Calculated properties

When LiNbO3 (space group C2/m) is calculated with HSE06@PBE, the calculated smallest valence-to-conduction band gap at the same k-point is 5.700 eV. As measured, LiNbO3 (R3c) has a smallest direct gap of 3.8 eV (single crystal, optical absorption).